Computed values

ScAgTe2 (P-3m1), (10-10) surface, 10.8 Å film | SOGGA | ionization potential 5.0 eV
Na2Li2PbSb2 (No. 166), (10-11) face, slab thickness = 8.4 Å | PBEsol+D3(BJ) | ionization potential 3.8 eV
Ga3NP2 (No. 44), (010) face, slab thickness = 21.9 Å | HSE06 | ionization potential 5.7 eV
InAl2N3 (No. 9), (010) face, slab thickness = 14.6 Å | r²SCAN | ionization potential 5.3 eV
KCd2Zn2As3 (R-3m), (11-20) surface, 6.3 Å film | HSE06 | ionization potential 4.7 eV
LiH2N, nanosheet | HSE12s | ionization potential 5.4 eV
Tl3In2I5 (C2/m), (100) surface, 14.0 Å film | PBEsol (remark: doubtful: the cells may differ in a second way, such as a distortion that only some of them made, so their differences needn't come from the stated change) | ionization potential 5.3 eV
KNbO3 (No. 148), (11-20) face, slab thickness = 10.9 Å | HSE06 | ionization potential 7.6 eV
Sn4Se3S5, nanosheet | r²SCAN (remark: doubtful) | ionization potential 6.6 eV
K2CuIrH6 (No. 164), (11-20) face, slab thickness = 8.4 Å | r²SCAN+D3(BJ) | ionization potential 3.4 eV
H2Cd2O3, neutral O vacancy (6-fold site) in a sheet, periodic cell with 28 atoms | r²SCAN+D4 | ionization potential 2.2 eV
BeCd2SeTe2 (No. 44), (010) face, slab thickness = 4.3 Å | PBEsol | ionization potential 4.9 eV
Pb2SeTe (No. 160), (11-20) face, slab thickness = 6.5 Å | SOGGA | ionization potential 4.4 eV
RbAu2AsS4 (No. 23), (010) face, slab thickness = 11.8 Å | PBEsol | ionization potential 5.4 eV
In2Al2P3As (No. 156), (11-20) face, slab thickness = 8.1 Å | sX-LDA | ionization potential 5.9 eV
Al4AsSb3 (P3m1), (11-20) surface, 4.3 Å film | PBEsol | ionization potential 5.4 eV
ScPo (No. 194), (11-20) face, slab thickness = 8.0 Å | HSE06 (remark: doubtful: this k-mesh is coarse for a metal) | ionization potential 3.6 eV
MgZn2S2Te (No. 44), (100) face, slab thickness = 6.0 Å | PBEsol | ionization potential 5.2 eV
BeZn3S4 (No. 121), (100) face, slab thickness = 10.5 Å | PBEsol | ionization potential 6.4 eV
In5NP4 (R3m), (11-20) surface, 4.0 Å film | r²SCAN+D3(BJ)-ATM | ionization potential 5.7 eV
PbMn2Cl6 (P-31m), (11-20) surface, 6.4 Å film | HISS | ionization potential 8.0 eV
Pb4SSe2Te (No. 160), (11-20) face, slab thickness = 10.8 Å | HSE06 | ionization potential 4.9 eV
BaCuBi (No. 187), (11-20) face, slab thickness = 4.6 Å | PBEsol | ionization potential 3.1 eV
K2CdSbH (No. 11), (010) face, slab thickness = 4.8 Å | BLYP+D3 | ionization potential 2.3 eV